Calculated properties

According to r²SCAN, an O vacancy with added Cl near the interface of orthorhombic Hf0.5Zr0.5O2(100) on amorphous SiO2 (located 0.3 Å inside the orthorhombic Hf0.5Zr0.5O2 layer from interface 1) (remark: one site in one model; shallow levels aren't counted; includes a wider rearrangement of the stack) has a stable charge with the Fermi level at the VBM of orthorhombic Hf0.5Zr0.5O2 of 2 e and a stable charge with the Fermi level at the CBM of orthorhombic Hf0.5Zr0.5O2 of -1 e.